{"compound": "AlN(10-10), with one NH2 on each top Al and one H on each top N, after replacing 2.2 NH2 per nm² by F", "system": "reaction NH2(surface) + HF(g) → F(surface) + NH3(g), 0.93 nm² cell", "method": "RPBE//r²SCAN+rVV10", "remark": "not checked against measurements", "mean reaction energy (from zero up to this coverage) [eV]": -1.56, "mean reaction energy (from 1.1 per nm² up to this coverage) [eV]": -1.57}
{"compound": "clean (111) surface of iridium", "system": "N atom (bonded to 2 C and Si; one of 3 alike) of intact adsorbed SiH(NMe2)3, at a coverage of 0.98/nm²", "method": "RPBE ΔSCF on r²SCAN+rVV10 geometries", "remark": "its lab check passed, but had no case like this; at best metastable, as a reacted form is lower", "core-level N 1s binding energy (from the Fermi level, calibrated to one measured line) [eV]": 398.79}
{"compound": "gas-phase electron-impact dissociative ionization La(SH)₂ + e⁻ → SH⁺ + La(SH) + 2e⁻", "method": "CCSD(T)//ωB97X-D3(BJ)", "remark": "not checked against measurements", "thermochemical threshold energy at 0 K [eV]": 14.03}
{"compound": "carbon (C)", "space_group": "Fd3̄m", "system": "C primary knock-on atom (PKA), PKA coordinated by 4 C, 184-atom supercell, 0 K, recoil direction [-0.04 -0.73 1], 35° from the direction to a bonded neighbor, impact parameter 0.4 Å with the C atom 2.5 Å ahead, single trajectory, PKA energy 27.1 eV", "method": "r²SCAN molecular dynamics", "distance of the struck atom from its site (at 2.16 fs) [Å]": 0.44, "distance of the struck atom from its site (at 3.25 fs) [Å]": 0.63, "distance of the struck atom from its site (at 5.04 fs) [Å]": 0.89, "distance of the struck atom from its site (at 7.22 fs) [Å]": 1.15, "distance of the struck atom from its site (at 10.78 fs) [Å]": 1.45, "distance of the struck atom from its site (at 15.83 fs) [Å]": 1.65}
{"compound": "the gas-phase dissociative ionization e⁻ + CH3Cl → CH2Cl + H⁺ + 2 e⁻", "method": "CCSD(T)//ωB97X-D3(BJ)", "thermochemical threshold energy at 0 K [eV]": 17.81}
{"compound": "Cl in place of one Co atom in the top plane of the Co/Si-terminated CoSi2(110) surface", "system": "Cl relaxes off the site", "method": "r²SCAN+rVV10 on rescaled rev-vdW-DF2 geometries", "remark": "the same calculation in rev-vdW-DF2 missed its lab check on pure metals", "substitution energy (Cl taken from gaseous HCl minus ½ H2, Co returned to ferromagnetic solid Co) [eV]": -0.01, "segregation energy (from the like site 3.8 Å deep, negative if this site is favored) [eV]": -3.92}
{"compound": "c-Ge (Fd-3m) at a substitutional Al doping level of 2.0×10²⁰ cm⁻³ (atomic fraction 0.463%)", "system": "periodically repeated neutral dopants, lattice constants fixed at the undoped r2SCAN values, no SOC, L-point conduction band edge", "method": "TASK on r²SCAN geometries", "remark": "not checked against measurements", "Fermi level below the valence band edge (undoped host with as many holes in rigid bands) [eV]": 0.170, "density of states at the Fermi level (undoped host with as many holes in rigid bands) [per eV per cm³]": 1.9e+21}
{"compound": "c-boron nitride", "system": "carbon incorporated on the boron sublattice, charge 0, spin 1/2, about C3v symmetry, nucleus: N with 1 C at 1.46 Å and 3 B at 1.56 to 1.60 Å, 1.46 Å from the atom with the most spin, mean of 3 alike", "method": "HSE06 hybrid DFT", "remark": "this charge is never the stable one", "net p spin on the atom (in its PAW sphere) [electrons]": -0.011}
{"compound": "regular Si-Si bond with added S near the interface of nitrided SiO2 on Si(001)", "system": "d_int = 1.2 Å (in Si, from interface #1)", "method": "r2SCAN meta-GGA", "remark": "one site in one model; not checked against measurements", "passivation reaction energy (negative if exothermic) exchanging atoms with orthorhombic S8 (Fermi level at mid-gap of Si) [eV]": -0.46, "passivation reaction energy (negative if exothermic) from H2S, releasing H2 (Fermi level at mid-gap of Si) [eV]": -0.18}
{"compound": "ZB GaN containing 8.33% magnesium and 8.33% titanium (cation basis)", "system": "zero pressure, one Ga₄₀Mg₄Ti₄N₄₈ SQS", "method": "HSE06 on r²SCAN+rVV10 geometries", "remark": "not checked against measurements", "energy relative to the wurtzite phase [meV per formula unit]": 12.4}
{"compound": "inward diffusion of H at the Ni/Si-terminated NiSi(111) surface", "system": "axes b < a < c, the most weakly bound atom of an adsorbed layer of 10.4 H atoms/nm² (8 per cell), with the others left on the surface, from its most stable site on the surface to that up to 2.15 Å deep, no tunneling", "method": "rev-vdW-DF2 + harmonic transition-state theory", "remark": "not checked against measurements; metastable, as a structure with two adatoms bonded lies lower", "log10 of the rate constant in s⁻¹ (200 °C)": 6.9, "log10 of the rate constant in s⁻¹ (300 °C)": 8.0, "log10 of the rate constant in s⁻¹ (400 °C)": 8.8}
{"compound": "HfF₄ bulk", "space_group": "C2/c", "system": "etch reaction HfF4(s) + CH3CN(g) → HfF4(CH3CN)(g)", "method": "HSE06-D3(BJ)//r²SCAN+rVV10", "remark": "only r2SCAN+rVV10 has a lab check's verdict", "overall reaction energy per atom removed [eV]": 1.59}
{"compound": "substitutional La on the Ti site in the Ti₃AlC(001)/m-HfO₂(001)/Ti₃AlC(001) metal–insulator–metal stack", "system": "in the terminating plane of the electrode at interface 1, site with 4 Al, 1 C and 1 O bonded neighbors, sheet density 7.5×10¹³ cm⁻²", "method": "HSE06 hybrid DFT", "remark": "one site in one model; run without spin", "Bader charge of the La atom [e]": 1.22}
{"compound": "Y/Ta co-substituted rutile TiO₂ (1 Y and 1 Ta per 8 f.u., each replacing one Ti)", "system": "lowest-energy configuration found, relaxed to zero stress, space group Cm, parent rutile axes with a ≤ b", "method": "PBEsol on r²SCAN+rVV10 geometries", "remark": "not checked against measurements", "mean Born effective charge of Ta along a [e]": 6.90, "mean Born effective charge of Ta along b [e]": 6.90, "mean Born effective charge of Ta along c [e]": 8.51, "mean Born effective charge of O along a [e]": -2.84, "mean Born effective charge of O along b [e]": -2.84, "mean Born effective charge of O along c [e]": -3.42}
{"compound": "a-InGaZnO₄ obtained at a quenching rate of 270 K ps⁻¹", "system": "O atom (bonded to 2 In, 1 Ga and 1 Zn; 2.55 Å from the defect) at an O vacancy holding one H (charge +1; as H on metal; the missing O was bonded to 2 In and 2 Ga; nearest metals Ga at 1.8 Å, In at 2.1 Å, Ga at 2.3 Å, In at 2.5 Å and In at 3.6 Å)", "method": "HSE06 on r²SCAN geometries", "remark": "such values missed their lab check; a learned potential made the glass", "quadrupole coupling C_Q of ¹⁷O [MHz]": 4.26}
{"compound": "amorphous InGaZnO_x (In/Ga/Zn molar ratio 1/1/2)", "system": "O vacancy holding two H (charge +1; as two H on metals; the missing O was bonded to 1 Ga and 2 Zn; nearest metals Ga at 1.9 Å, Zn at 2.0 Å, Zn at 2.2 Å, Zn at 3.2 Å and Ga at 3.3 Å)", "method": "r2SCAN meta-GGA", "remark": "not checked against measurements; a learned potential made the glass; the structure isn't a minimum in HSE06; this form is never the stable one in HSE06", "standard deviation of the whole ESR pattern from In, Ga and H hyperfine splittings [mT]": 13.1, "standard deviation of the whole ESR pattern from In, Ga and H hyperfine splittings (without the nucleus that adds most) [mT]": 5.3, "participation ratio of the spin (as a share of a cell of about 160 atoms)": 0.072}
{"compound": "(101) surface of α-cristobalite SiO₂ with a single-silanol density of 4.9 nm⁻²", "system": "Zn atom (in C2H7HfO3Zn; bonded to 2 O and C) of the adsorbed product of the step Hf-O-H* + ZnEt2 → Hf-O-ZnEt* + C2H6 (earlier: HfCl4 binds at O-H and loses Cl as HCl, then H2O replaces the grafted group's Cl with OH, releasing HCl (three times)), at a coverage of 0.61/nm²", "method": "r²SCAN ΔSCF on r²SCAN+rVV10 geometries", "remark": "its lab check passed, but had no case like this; its calibration, in a metal, may not carry over; the product may have lower forms", "core-level Zn 2p3/2 binding energy (from the vacuum level of the adsorbate-free surface, calibrated to one measured line) [eV]": 1028.13}
{"compound": "dissociative attachment process e + MoI₃ → I + MoI₂⁻ in the gas phase", "method": "CCSD(T)//ωB97X-D3(BJ)", "remark": "not checked against measurements", "thermochemical threshold energy at 0 K [eV]": -0.36}
{"compound": "isolated He⁰–Fe⁰ atom pair", "system": "lowest state identified, spin-unrestricted SCF", "method": "scalar-relativistic PBE0", "remark": "unlike r2SCAN's", "net number of unpaired spins (0.7 Å apart)": 2, "net number of unpaired spins (1.3 Å apart)": 2}
{"compound": "titanium disilicide (TiSi₂)", "space_group": "Fddd", "system": "oxygen interstitial migration, a < b < c, along the fastest direction [100], p(O₂) = 1 bar, assuming a dilute solution and no compound formation", "method": "RPBE + harmonic transition-state theory on rescaled r²SCAN geometries and vibrations", "remark": "not checked against measurements; reaching this path from the most stable site may cost more; beyond the dilute limit, so only a formal value", "log10 of the permeability in atoms/(m s) (100 °C)": 18.6, "log10 of the permeability in atoms/(m s) (400 °C)": 18.2}
{"compound": "the aqueous cleavage of the Si-Br bond of SiH2(SiH3)-Br (a cluster model of silicon after a halogen's etch) by F⁻", "system": "3 further explicit waters, etchant at 1 mol/L, associative path", "method": "PBE0-D3(BJ)/SMD//B3LYP-D4", "remark": "this method missed its lab check", "Gibbs energy of the reactant complex relative to the separated reactants (25 °C) [kJ/mol]": 34.9, "Gibbs energy of the intermediate relative to the separated reactants (adduct, 25 °C) [kJ/mol]": -24.7, "Gibbs energy of the product complex relative to the separated reactants (25 °C) [kJ/mol]": -43.9}
{"compound": "O vacancy (V_O) in an MIM stack of amorphous ZrO₂ with TiN(001) electrodes, 5.2 more O atoms/nm²", "system": "within the amorphous ZrO₂ layer, d = 7.8 Å from the electrode's outermost plane, interface 1, 3 Zr neighbours, 8.6×10¹³ cm^-2", "method": "HSE06 hybrid DFT", "remark": "one site in one model; the defect moves or rebonds away from this site; includes another atom's leaving its site", "charge state at the electrode's Fermi level [e]": 2, "number of Bader electrons that the electrode gains from the defect": 0.67, "shortest distance across the vacancy, Zr-Zr [Å]": 3.19}
{"compound": "gaseous CrCp", "system": "name: (cyclopentadienyl)chromium", "method": "ωB97X-D3(BJ)", "Cr-C distance (center to ligand) [Å]": 2.349}
{"compound": "perovskite modification of SrTiO₃", "system": "(111)-oriented film under +2% biaxial strain, space group Cc", "method": "GGA-PBEsol", "remark": "not checked against measurements; functionals give different space groups", "theoretical band gap [eV]": 2.17}
{"compound": "interstitial H in amorphous In-Ga-Zn-O with an In:Ga:Zn atomic ratio of 1:3:2", "system": "-1 charge state, OH with O bonded to Ga×2 (1.92/1.95 Å), d(H···O) = 2.3 Å to the next O", "method": "r2SCAN meta-GGA", "remark": "a learned potential made the glass; this method's wavenumbers just missed their lab check", "harmonic O-H stretch wavenumber [cm-1]": 3584, "O-H bond length [Å]": 0.975, "Bader charge of H [e]": 0.61}
{"compound": "conversion of adsorbed Mo(NH₂)F₆ to adsorbed Mo(HF)(NH)F₅ on Mo/N-terminated β-Mo₂N(001)", "method": "rev-vdW-DF2", "remark": "this method missed its lab check; only an estimate, as no saddle converged", "activation barrier from the adsorbed reactant [eV]": 1.14}
{"compound": "(110)-oriented Si surface capped with H atoms", "system": "reaction Ga(CH3)3(g) + H* → Ga(CH3)2* + CH4(g) (exchange with a surface group; the two bonds swap partners) at a surface Si atom, A_cell = 1.25 nm²", "method": "HSE06-D3(BJ)//r²SCAN+rVV10", "remark": "not checked against measurements", "activation barrier (from the adsorbed state) [eV]": 1.30, "transition-state energy (relative to the separated reactants) [eV]": 0.79, "reverse barrier (from the adsorbed products) [eV]": 1.89, "overall barrier (largest rise from any state to a later one, desorption included) [eV]": 1.30}
{"compound": "tungsten (W)", "space_group": "Im3̄m", "system": "copper on the tungsten sublattice at the γus configuration for (110) slip by 1/2[11̄1]", "method": "PBEsol on r²SCAN geometries", "remark": "not checked against measurements; the reference site may not be converged", "segregation energy (on the site nearest the fault plane, negative if bound) [eV]": -0.827}
{"compound": "the gas-phase dissociative ionization e⁻ + Ta(OH) → Ta + OH⁺ + 2 e⁻", "method": "B2GP-PLYP-D3(BJ)//ωB97X-D3(BJ)", "remark": "not checked against measurements; includes a large, rough spin-orbit shift; spin-contaminated; an atom's spin-orbit lowering may be too small", "thermochemical threshold energy at 0 K [eV]": 17.62}
{"compound": "elementary step Al(C₂H₅)Br₂* + * → Al(C₂H₅)Br* + Br* on Al₃Ta(110) with Al termination", "method": "r²SCAN+rVV10//rev-vdW-DF2", "remark": "this method puts whole depositions too far uphill", "reaction energy (each species adsorbed separately) [eV]": 0.44}
{"compound": "β-silicon nitride", "system": "titanium incorporated on the silicon sublattice, charge -2, spin 1, about Cs symmetry, nucleus: Si with 4 N at 1.67 to 1.76 Å, 3.32 Å from the atom with the most spin, mean of 2 alike", "method": "HSE06 hybrid DFT", "remark": "the isotropic part lacks core polarization", "isotropic ²⁹Si hyperfine coupling a [MHz]": -14.6, "axial ²⁹Si hyperfine coupling b (A∥ = a + 2b) [MHz]": -0.56}
{"compound": "Cr(001)/P4mm-PbTiO₃(001)/Cr(001) junction in short circuit", "system": "TiO₂-terminated film of 17 cation planes, bcc Cr electrodes coherently strained to the film, sharp interfaces, monodomain", "method": "r²SCAN+rVV10", "remark": "not checked against measurements; carriers spilled into the film in r2SCAN+rVV10, so barriers and fields reflect a pinned band edge, not the interface", "out-of-plane electric field in the film (negative if it opposes the polarization) [MV/cm]": -1.7}